First-principles data

Task: estimate the r2SCAN result for Cu4Hg2SnPbSe8 (space group Imm2).
Answer: mean nearest-neighbour (NN) distance of lead for a coordination number of 4 2.781 Å